We ran optB86b-vdW on r2SCAN geometries on Be diffusing by the vacancy mechanism in hafnium diboride (HfB2) in P6/mmm (on the Hf sublattice, in a pair with one Hf vacancy) (remark: not checked against measurements; may not be converged with the cell's size) and found that its solute–vacancy binding energy (positive = attractive) is 0.21 eV. When Ni diffusing by the vacancy mechanism in OsAl in Pm-3m (on the Os sublattice, in a pair with one Os vacancy) is calculated with optB86b-vdW on r2SCAN geometries (remark: not checked against measurements), the solute–vacancy binding energy (positive = attractive) is 0.16 eV. We ran optB86b-vdW on r2SCAN geometries on Pt diffusing by the vacancy mechanism in tungsten monocarbide (WC) in P-6m2 (on the C sublattice, in a pair with one C vacancy) (remark: not checked against measurements; the host rearranges differently round the pair and the lone vacancy) and found that its solute–vacancy binding energy (positive = attractive) is 1.14 eV. When Be diffusing by the vacancy mechanism in Ti2AlN in P63/mmc (on the Al sublattice, in a pair with one Al vacancy) is calculated with r2SCAN meta-GGA (remark: not checked against measurements), the solute–vacancy binding energy (positive = attractive) is -0.02 eV. When Sn diffusing by the vacancy mechanism in zirconium disilicide (ZrSi2) in Cmcm (replacing Si, paired with a vacancy on the Si sublattice, axis lengths c < a < b) is calculated with r2SCAN meta-GGA (remark: not checked against measurements), the solute–vacancy binding energy (positive = attractive) is 0.04 eV. We ran PBEsol on r2SCAN geometries on Sb diffusing by the vacancy mechanism in Ru2Al3 in I4/mmm (starting from Sb_Ru + V_Ru, lowest-energy pair with Sb moved to the Al site) (remark: not checked against measurements; the host rearranges differently round the pair and the lone vacancy) and found that its solute–vacancy binding energy (positive = attractive) is 0.86 eV. When Li diffusing by the vacancy mechanism in titanium(IV) carbide (TiC) in Fm-3m (on the Ti sublattice, in a pair with one Ti vacancy) is calculated with RPBE on r2SCAN geometries (remark: not checked against measurements), the solute–vacancy binding energy (positive = attractive) is 1.45 eV. When Sn diffusing by the vacancy mechanism in dinickel silicide (Ni2Si) in Pnma (substitutional on the Ni site, paired with a Ni vacancy, b < a < c setting) is calculated with PBEsol on r2SCAN geometries (remark: not checked against measurements), the solute–vacancy binding energy (positive = attractive) is 0.54 eV.